Calculated properties

r2SCAN+rVV10 predicts that SrCuAu (P-6m2) has a magnetization M of 0.00 μB per atom.
DFT (r2SCAN) predicts that AlSi2P (Pmm2) has a magnetization M of 0.00 μB per atom.
HSE06+D3 predicts that In2ZrS4Cl2 (P-3m1) has a magnetization M of 0.00 μB per atom.
DFT-PBE predicts that BaYbIn4 (P-6m2) has a magnetization M of 0.00 μB per atom.
r2SCAN+rVV10 predicts that InTeI (R3m) has a magnetization M of 0.00 μB per atom.
rev-vdW-DF2 gives MgGaBi3Te (P-3m1) a magnetization M of 0.00 μB per atom.
r2SCAN+rVV10 predicts that Cs2AuN3 (P4/mmm) has a magnetization M of 0.00 μB per atom.
hybrid DFT (HSE06) gives α-LiFeO2-type LiInO2 a magnetization M of 0.00 μB per atom.
r2SCAN+rVV10 gives CuPO2F2 (C2/m) a magnetization M of 0.00 μB per atom.
DFT-PBEsol gives monoclinic MoO2 (P21/c) a magnetization M of 0.00 μB per atom.
hybrid DFT (HSE06) predicts that NaAcPo2 (P-3m1) has a magnetization M of 0.00 μB per atom.
r2SCAN+rVV10 gives GaGeTe (R-3m) a magnetization M of 0.00 μB per atom.
DFT-PBEsol gives RbIn4P2 (I4/mmm) a magnetization M of 0.00 μB per atom.
DFT (r2SCAN) gives NaSmMnO4 (I4mm) (remark: 4f moments left out) a magnetization M of 0.00 μB per atom.
r2SCAN+rVV10 gives Sr2MgO2Cl2 (I4/mmm) a magnetization M of 0.00 μB per atom.
DFT (r2SCAN) gives Li3IrB2C2 (R-3m) a magnetization M of 0.00 μB per atom.